DFT results

Ir2NbHfO8 in C2/m, +2% [001] uniaxial strain, lateral dimensions fixed; DFT (PBEsol); theoretical band gap 0.0 eV
MoWSe4 in P-6m2, biaxial ε∥ = +1.2%, (0001) plane; DFT-LDA; volume 20 Å³/atom
VScBr6 in P-31m, -2% uniaxial deformation along [1-100]; optB88-vdW; net magnetic moment 0.2 μB/atom
CuNi2Co5 in P3m1; PET-OMat-S (machine-learned potential); lowest optical phonon at the zone centre (negative if imaginary) 52.82 cm⁻¹
HgCs2S in Fm-3m; DFT (PBEsol); static dielectric constant 24
Hf2PtNiGe2 in P-4m2, +2% biaxial strain in the (001) plane; DFT (PBE); strain normal to the (001) plane -1.889 %
AlGa2P2As in P3m1, fixed In2AlP2As cell; DFT (PBEsol); elastic constant C33 97.79 GPa; elastic constant C44 36.02 GPa; Poisson's ratio (Hill average) 0.106; longitudinal speed of sound in a polycrystal 5.124 km/s; transverse speed of sound in a polycrystal 3.402 km/s; elastic Debye temperature 381.4 K
BiInS2 in P3m1, P = 3 GPa; rev-vdW-DF2 (remark: doubtful); volume 30 Å³/atom
Nb3AlC2 in P63/mmc; DFT (PBE); formation energy -0.6 eV/atom
Al2Zr8C3N3 in P-3m1; DFT-LDA; density of states within about 0.4 eV of the Fermi level 0.388 states/eV per atom
Pd5Pt4Fe2Mn in Pmmm; LAK; density of states within about 0.4 eV of the Fermi level 0.517 states/eV per atom; spin polarisation near the Fermi level -36.32 %; largest spin moment on one atom 4.059 μB
lead titanate in Pm-3m, fixed PbHfO3 cell; DFT-LDA (remark: doubtful); mean electron effective mass 0.71 m_e